First-principles data

formula, case, functional, remark, result
MnCl2(10-14), "reaction Mn* + pyridine(g) → Mn(py)* (py = pyridine) at a top Mn atom (originally bonded to 5 Cl), 1.58 nm² cell", rev-vdW-DF2//r²SCAN+rVV10, not checked against measurements, reaction energy of the ligand's uptake -1.12 eV
low-density a-InGaZnO4 model with ρ = 5.53 g·cm⁻³, "O atom (bonded to 2 In and 1 Zn; 3.56 Å from the defect) at interstitial H (charge -1; as a hydroxyl; nearest metals Ga at 2.4 Å, Ga at 2.5 Å, Zn at 2.5 Å, Zn at 2.7 Å and In at 2.9 Å)", LAK on r²SCAN geometries, "such values missed their lab check; a learned potential made the glass; metals trap two of the electrons, and in HSE06 such forms are almost never as stable as charge +1; includes a lasting rearrangement of the glass", quadrupole coupling C_Q of ¹⁷O 4.48 MHz
superlattice of alternating rutile TiO2 and ZrO2 layers in the (001) orientation, "7 and 1 cation planes in turn, stress-free, space group Pmna, the ideal rutile cell's axes a ≤ b", GGA-PBEsol, not checked against measurements, lattice constant a 4.633 Å; lattice constant b 4.633 Å; lattice constant c 2.982 Å; volume per formula unit 32.00 Å³; largest deviation of a cell angle from 90° 0.8 degrees
pseudomorphic Cu film on the bare TaC(100) surface, -, r²SCAN+rVV10, this method missed its lab check on wetting, "energy per atom to add monolayer 1 from the unstrained bulk metal (negative if it wets) 0.78 eV; energy per atom to add monolayer 2 from the unstrained bulk metal -0.21 eV; energy per atom to add monolayer 3 from the unstrained bulk metal 0.17 eV; change in surface energy from the first monolayer, against the bulk metal 1.26 J/m²; binding energy per atom of the first monolayer against free atoms (positive if bound) 3.36 eV"